Within HSE06 ΔSCF on r2SCAN+rVV10 geometries, a surface O atom (bonded to H and Si, and to Zr of the adsorbate; level with the adsorbate-free surface's top heavy atom) beside the adsorbed product of the step O-Zr(NEtMe)3* + NH3 → O-Zr(NH2)(NEtMe)2* + HNEtMe (earlier: Zr(NEtMe)4 binds at O-H and loses NEtMe as HNEtMe) on α-cristobalite SiO2(101) with 4.9 single silanols per nm² (coverage 0.61 per nm²) (remark: its lab check passed, but had no case like this; the product may have lower forms) is found to have a core-level O 1s binding energy (from the vacuum level of the adsorbate-free surface, calibrated to one measured line) of 538.98 eV and a core-level O 1s binding-energy shift (relative to the substrate's own line) of 1.03 eV.
Within PBEsol ΔSCF on r2SCAN+rVV10 geometries, an O atom (bonded to Ru, and to Hf of the surface) of intact adsorbed RuO4 on hydroxylated monoclinic HfO$_{2}$(001) surface (7.6 bridging OH/nm²) (surface concentration Γ = 0.95 nm⁻²) (remark: its lab check passed, but had no case like this; less sure, as electrons probably drifted into a level that the hole pulls down) is found to have a core-level O 1s binding energy (from the vacuum level of the adsorbate-free surface, calibrated to one measured line) of 537.13 eV and a core-level O 1s binding-energy shift (relative to the substrate's own line) of 1.73 eV.
Within PBEsol ΔSCF on r2SCAN+rVV10 geometries, a surface O atom (bonded to H and 2 Zr; donating an H bond to Cl; 0.3 Å below the adsorbate-free surface's top heavy atom) beside intact adsorbed BCl3 on hydroxylated monoclinic ZrO$_{2}$(-111) surface (4.5 bridging OH/nm²) (surface concentration Γ = 0.75 nm⁻²) (remark: its lab check passed, but had no case like this; a bond of the surface opens) is found to have a core-level O 1s binding energy (from the vacuum level of the adsorbate-free surface, calibrated to one measured line) of 535.64 eV and a core-level O 1s binding-energy shift (relative to the substrate's own line) of 0.81 eV.
A surface O atom (bonded to 2 Zn, and to Hf of the adsorbate; accepting an H bond from O; 1.7 Å below the adsorbate-free surface's top heavy atom) beside the adsorbed product of the step O-H* + O-Hf(NMe2)3* → (O)2Hf(NMe2)2* + HNMe2 (earlier: Hf(NMe2)4 binds at O-H and loses NMe2 as HNMe2) on a-InGaZnO$_{4}$ functionalized with OH at 6.9 groups/nm² (surface concentration Γ = 0.86 nm⁻²) was studied in HSE06 ΔSCF on r2SCAN+rVV10 geometries (remark: its lab check passed, but had no case like this; one small patch, and a learned potential made the glass; the surface is metastable, as it has a lower form; the product may have lower forms), where its core-level O 1s binding energy (from the vacuum level of the adsorbate-free surface, calibrated to one measured line) equals 534.34 eV and its core-level O 1s binding-energy shift (relative to the substrate's own line) equals -0.20 eV.
A surface O atom (bonded to H and 3 Y; 0.6 Å below the adsorbate-free surface's top heavy atom) beside reacted acetic acid (split into C2H3O2 (on Y) and H (on O)) on bixbyite-phase Y$_{2}$O$_{3}$(111) after hydroxylation, with 3.1 OH/nm² in bridging positions (surface concentration Γ = 0.52 nm⁻²) was studied in HSE06 ΔSCF on r2SCAN+rVV10 geometries (remark: its lab check passed, but had no case like this; other products may be lower), where its core-level O 1s binding energy (from the vacuum level of the adsorbate-free surface, calibrated to one measured line) equals 535.72 eV and its core-level O 1s binding-energy shift (relative to the substrate's own line) equals 2.91 eV.
Within r2SCAN ΔSCF on r2SCAN+rVV10 geometries, a surface O atom (bonded to 2 H and Al; donating an H bond to F, donating an H bond to O; level with the adsorbate-free surface's top heavy atom) beside reacted HF (split into F (with no bond to the surface) and H (on O)) on AlN(0001), with OH on three in four of the top Al atoms and H2O on the rest (coverage 1.00 per nm²) (remark: its lab check passed, but had no case like this; the slab has an unscreened polarization field; the surface is metastable, as it has a lower form; the slab's own field lowers the top's lines by roughly 0.55 eV against the substrate's; other products may be lower) is found to have a core-level O 1s binding energy (from the vacuum level of the adsorbate-free surface, calibrated to one measured line) of 537.68 eV.
A surface O atom (bonded to H and Ga, and to Zr of the adsorbate; 0.2 Å below the adsorbate-free surface's top heavy atom) beside the adsorbed product of the step O-H* + ZrCp(NMe2)3 → O-Zr(C5H5)(NMe2)2* + HNMe2 on OH-terminated β-Ga$_{2}$O$_{3}$(010) with 5.8 terminal and 5.8 bridging hydroxyls per nm² (surface concentration Γ = 0.73 nm⁻²) was studied in HSE06 ΔSCF on r2SCAN+rVV10 geometries (remark: its lab check passed, but had no case like this; the product may have lower forms), where its core-level O 1s binding energy (from the vacuum level of the adsorbate-free surface, calibrated to one measured line) equals 537.24 eV and its core-level O 1s binding-energy shift (relative to the substrate's own line) equals 1.49 eV.
Within PBEsol ΔSCF on r2SCAN+rVV10 geometries, an O atom (bonded to C, and to Ti of the surface; one of 4 alike) of intact adsorbed dicobalt hexacarbonyl tert-butylacetylene on bare C54-TiSi2(001) (coverage 0.64 per nm²) (remark: its lab check passed, but had no case like this; the thin slab distorts; the surface is metastable, as it has a lower form; partly dissociated, with a bond stretched by over 18%) is found to have a core-level O 1s binding energy (from the Fermi level, calibrated to one measured line) of 530.86 eV.
A surface O atom (bonded to H and 2 Zn; accepting an H bond from O; 0.2 Å above the adsorbate-free surface's top heavy atom; one of 2 alike) beside reacted AlCl3 (split into AlCl2 (on O and Zn) and Cl (on Zn)) on hydroxylated wurtzite ZnO(0001) (5.6 bridging OH/nm²) (surface concentration Γ = 0.92 nm⁻²) was studied in PBEsol ΔSCF on r2SCAN+rVV10 geometries (remark: its lab check passed, but had no case like this; the slab has an unscreened polarization field; the slab's own field lowers the top's lines by roughly 0.2 eV against the substrate's; other products may be lower), where its core-level O 1s binding energy (from the vacuum level of the adsorbate-free surface, calibrated to one measured line) equals 534.48 eV and its core-level O 1s binding-energy shift (relative to the substrate's own line) equals 0.95 eV.
An O atom (bonded to C, and to 2 W of the surface) of intact adsorbed butanal on bare W(110) (coverage 0.88 per nm²) was studied in r2SCAN ΔSCF on r2SCAN+rVV10 geometries (remark: its lab check passed, but had no case like this), where its core-level O 1s binding energy (from the Fermi level, calibrated to one measured line) equals 531.44 eV.
A surface O atom (bonded to 2 H and Ge; donating an H bond to Br, donating an H bond to O; level with the adsorbate-free surface's top heavy atom) beside reacted HBr (split into Br (with no bond to the surface) and H (on O)) on Ge(100)-(2×1) with one OH and one H coadsorbed on each dimer in a non-alternating arrangement along the row (surface concentration Γ = 0.78 nm⁻²) was studied in HSE06 ΔSCF on r2SCAN+rVV10 geometries (remark: its lab check passed, but had no case like this; other products may be lower), where its core-level O 1s binding energy (from the vacuum level of the adsorbate-free surface, calibrated to one measured line) equals 538.08 eV.
Within HSE06 ΔSCF on r2SCAN+rVV10 geometries, an O atom (bonded to C; O-C 1.14 Å; one of 2 alike) of intact adsorbed Mo(CO)6 on bare MgO(100) (coverage 0.71 per nm²) (remark: its lab check passed, but had no case like this; a bond of the surface opens) is found to have a core-level O 1s binding energy (from the vacuum level of the adsorbate-free surface, calibrated to one measured line) of 538.01 eV and a core-level O 1s binding-energy shift (relative to the substrate's own line) of 4.31 eV.